First-principles data

InGaZnO4 (P2/m), Al on Zn's site next to interstitial O, Ga and Zn ordered in rows, charge +1, C1 symmetry by HSE06 at r²SCAN's lattice → oxygen–oxygen bond distance in the defect centre 1.415 angstrom, mean Al–O distance (defect Al to 4 O neighbours) 1.834 angstrom